First-principles data

gas-phase ion-pair formation e⁻ + Sn(OH)(OiPr) → Sn(OH)⁻ + OiPr⁺ (rearranged) + e⁻ by ωB97M-V//ωB97X-D3(BJ) (remark: not checked against measurements) => thermochemical threshold energy at 0 K 8.33 eV
dissociative electron attachment to gas-phase Ga(SiCl$_3$)Cl$_2$ producing GaCl$_2$⁻ and SiCl$_3$ by PBE0-D3(BJ)//ωB97X-D3(BJ) (remark: not checked against measurements) => thermochemical threshold energy at 0 K -0.22 eV
gas-phase dissociative ionization e⁻ + GaHEt2 → GaHEt⁺ + C2H5 + 2 e⁻ by ωB97M-V//ωB97X-D3(BJ) (remark: not checked against measurements) => thermochemical threshold energy at 0 K 9.27 eV
gas-phase ion-pair formation e⁻ + 4-NCC6H4NH2 → C7H5N2⁺ (SMILES N#Cc1ccc([NH])cc1) + H⁻ + e⁻, parent molecule: 4-aminobenzonitrile by CCSD(T)//ωB97X-D3(BJ) (remark: not checked against measurements) => thermochemical threshold energy at 0 K 11.77 eV
gas-phase dissociative ionization e⁻ + GaMe2(OiPr) → GaMe(OiPr)⁺ + CH3 + 2 e⁻ by ωB97M-V//ωB97X-D3(BJ) (remark: not checked against measurements) => thermochemical threshold energy at 0 K 9.53 eV
electron-induced dipolar dissociation of gaseous ReO$_2$(OH) into O⁻ and ReO(OH)⁺ by PBE0-D3(BJ)//ωB97X-D3(BJ) (remark: not checked against measurements) => thermochemical threshold energy at 0 K 13.76 eV
the gas-phase ion-pair formation e⁻ + La(NH2)3 → La(NH2)2⁺ + NH2⁻ + e⁻ by CCSD(T)//ωB97X-D3(BJ) (remark: not checked against measurements) => thermochemical threshold energy at 0 K 8.16 eV
electron ionization of gaseous RhH(PF$_3$) with neutral loss of RhH to leave PF$_3$⁺ and 2 free electrons by ωB97M-V//ωB97X-D3(BJ) (remark: not checked against measurements) => thermochemical threshold energy at 0 K 13.31 eV
gas-phase ion-pair formation e⁻ + TeMe(NCO) → TeMe⁺ + NCO⁻ + e⁻ by ωB97M-V//ωB97X-D3(BJ) (remark: not checked against measurements) => thermochemical threshold energy at 0 K 7.39 eV
electron-induced dipolar dissociation of gaseous IrHF into H⁻ and IrF⁺ by B2GP-PLYP-D3(BJ)//ωB97X-D3(BJ) (remark: not checked against measurements; a ground state's spin is unsure) => thermochemical threshold energy at 0 K 11.74 eV
gas-phase dissociative electron attachment e⁻ + SbEtCl2 → SbEtCl⁻ + Cl by CCSD(T)//ωB97X-D3(BJ) (remark: not checked against measurements) => thermochemical threshold energy at 0 K 1.98 eV
the gas-phase dissociative electron attachment e⁻ + SBr2 → SBr + Br⁻ by B2GP-PLYP-D3(BJ)//ωB97X-D3(BJ) (remark: not checked against measurements) => thermochemical threshold energy at 0 K -1.24 eV
the gas-phase ion-pair formation e⁻ + V(NEtMe)4 → V(NEtMe)3⁻ + NEtMe⁺ (rearranged) + e⁻ by PBE0-D3(BJ)//ωB97X-D3(BJ) (remark: not checked against measurements) => thermochemical threshold energy at 0 K 7.42 eV
dissociative attachment process e + CoCl(OH) → Cl + Co(OH)⁻ in the gas phase by B2GP-PLYP-D3(BJ)//ωB97X-D3(BJ) (remark: not checked against measurements) => thermochemical threshold energy at 0 K 3.36 eV
gas-phase dissociative ionization e⁻ + MoCl4(NEt2) → MoCl3(NEt2)⁺ + Cl + 2 e⁻ by ωB97M-V//ωB97X-D3(BJ) (remark: not checked against measurements) => thermochemical threshold energy at 0 K 9.76 eV
the gas-phase dissociative electron attachment e⁻ + GaOF → GaF + O⁻ by r2SCAN-D4//ωB97X-D3(BJ) (remark: not checked against measurements) => thermochemical threshold energy at 0 K 1.51 eV
gas-phase electron-impact dissociative ionization PtOBr$_2$ + e⁻ → Br⁺ + PtOBr + 2e⁻ by r2SCAN-D4//ωB97X-D3(BJ) (remark: not checked against measurements; includes a large, rough spin-orbit shift; a ground state's spin is unsure) => thermochemical threshold energy at 0 K 13.81 eV
gas-phase ion-pair formation e⁻ + GaMe2(GeH3) → GaMe(GeH3)⁺ + CH3⁻ + e⁻ by PBE0-D3(BJ)//ωB97X-D3(BJ) (remark: not checked against measurements) => thermochemical threshold energy at 0 K 9.17 eV
electron ionization of gaseous TaF(OH) with neutral loss of TaF to leave OH⁺ and 2 free electrons by r2SCAN-D4//ωB97X-D3(BJ) (remark: not checked against measurements; a ground state's spin is unsure) => thermochemical threshold energy at 0 K 18.81 eV
CrOCl⁺ formation from gas-phase CrO$_2$Cl (e⁻ + CrO$_2$Cl → CrOCl⁺ + O + 2e⁻) by r2SCAN-D4//ωB97X-D3(BJ) (remark: not checked against measurements; the double hybrid and the other functionals disagree; a ground state's spin is unsure) => thermochemical threshold energy at 0 K 14.28 eV
gas-phase reaction e + C$_2$F$_5$CH$_2$OH → CF$_3$CFCH$_2$OH⁺ + F + 2e with rearrangement of the fragment ion, parent molecule: 2,2,3,3,3-pentafluoro-1-propanol by r2SCAN-D4//ωB97X-D3(BJ) => thermochemical threshold energy at 0 K 13.25 eV
gas-phase dissociative electron attachment e⁻ + SnMe2F2 → SnMeF2⁻ + CH3 by B2GP-PLYP-D3(BJ)//ωB97X-D3(BJ) (remark: not checked against measurements) => thermochemical threshold energy at 0 K 0.02 eV
gas-phase electron-impact dissociative ionization BO(OH) + e⁻ → O⁺ + B(OH) + 2e⁻ by r2SCAN-D4//ωB97X-D3(BJ) (remark: not checked against measurements) => thermochemical threshold energy at 0 K 21.55 eV
NbCl$_2$⁺ formation from gas-phase NbOCl$_2$ (e⁻ + NbOCl$_2$ → NbCl$_2$⁺ + O + 2e⁻) by r2SCAN-D4//ωB97X-D3(BJ) (remark: not checked against measurements) => thermochemical threshold energy at 0 K 15.45 eV